Ba2NF (space group R-3m) by r2SCAN+D4 -> frequency of the lowest Γ-point optical mode (negative values denote imaginary frequencies) 56.71 cm-1
Mg3SSe2 (space group P3m1, #156) by GGA-PBEsol -> frequency of the lowest Γ-point optical mode (negative values denote imaginary frequencies) 32.69 cm-1, ε_∞ (isotropic average) 4.565, isotropically averaged refractive index n(λ → ∞) 2.136, optical birefringence (extraordinary minus ordinary) 0.027
ordered Ge0.4Sn0.6 (space group R3m, #160), +4.5% biaxial (0001) strain at constant perpendicular cell length by PET-OMAD-S (machine-learned potential) -> frequency of the lowest Γ-point optical mode (negative values denote imaginary frequencies) 28.13 cm-1
Nb2VC3 (space group P4/mmm, #123) by PET-OMat-S (machine-learned potential) -> frequency of the lowest Γ-point optical mode (negative values denote imaginary frequencies) 103.8 cm-1
C4N6 (space group Cmce, #64) by rVV10 -> frequency of the lowest Γ-point optical mode (negative values denote imaginary frequencies) 60.71 cm-1
huanzalaite (magnesium tungstate), biaxially strained by +1% in the (001) plane by PET-OMAD-S (machine-learned potential) -> frequency of the lowest Γ-point optical mode (negative values denote imaginary frequencies) 93.45 cm-1
MgZr3N (space group Pmmm, #47), P = 4 GPa by HSE06 -> frequency of the lowest Γ-point optical mode (negative values denote imaginary frequencies) 150.2 cm-1
WCu2 (space group I4/mmm) by HSEsol -> frequency of the lowest Γ-point optical mode (negative values denote imaginary frequencies) 143.7 cm-1
FeCd2Ag (space group P4/mmm, #123), +3% biaxial (001) strain at constant perpendicular cell length by HSE12s (remark: doubtful) -> frequency of the lowest Γ-point optical mode (negative values denote imaginary frequencies) 63.66 cm-1
Ta2Cr3Mn (space group R-3m), on the lattice of Ta2V3Mn by r²SCAN -> frequency of the lowest Γ-point optical mode (negative values denote imaginary frequencies) 120.4 cm-1
BaMgAsBr (space group P4/nmm, #129) by PET-OMAD-S (machine-learned potential) -> frequency of the lowest Γ-point optical mode (negative values denote imaginary frequencies) 44.84 cm-1
K2HfRuO6 (space group Fm-3m) by SevenNet-0 (machine-learned potential) -> frequency of the lowest Γ-point optical mode (negative values denote imaginary frequencies) 38.83 cm-1